Simulation summary

compound, space group, case, method, remark, surface energy [J/m²], experiment
face-centered cubic cadmium metal(001) surface, -, 11.3 Å slab, PBE, -, 0.5, Cd (phase not stated): mean surface energy = 0.67 J/m² (573 K)
CHfN2Zr2(10-10) surface, No. 164, 11.2 Å slab, LDA, doubtful: it includes the strain energy of another functional's geometry, 3.1, -
LaNaNi2O4(010) surface, No. 38, 9.1 Å slab, PBE, -, 0.8, -
NaCl-type thallium(I) bromide(110) surface, -, 4.6 Å slab, PET-MAD-S 1.6 (machine-learned potential), -, 0.1, -
TiSiC2, P63mc, "(11-20) surface, 6.4 Å film", optB88-vdW, doubtful: it includes the strain energy of another functional's geometry, 2.0, -
AuIn2Ni2(11-20) surface, No. 156, 6.4 Å slab, PBEsol, -, 1.2, -
WGeSi, I4mm, "(110) surface, 11.6 Å film", PBE, -, 2.0, -
Ge2NiPt(010) surface, No. 26, 17.9 Å slab, PBE, doubtful: it includes the strain energy of another functional's geometry, 1.7, -